DFT results

DFT-PBEsol run on GaAl3As4 [Amm2], +1.2% biaxial strain in the (100) plane finished: longest distance from As to its first shell of neighbours = 2.482 Å, strain normal to the (100) plane = -0.695 %
DFT-PBEsol run on As5Nb6P [C2], (001) biaxial strain, ε = +2% finished: longest distance from As to its first shell of neighbours = 2.676 Å, strain normal to the (001) plane = -0.798 %
DFT-PBE run on AsHgInS3 [Cc], (001) biaxial strain, ε = +1.5% finished: longest distance from As to its first shell of neighbours = 2.360 Å, strain normal to the (001) plane = -2.256 %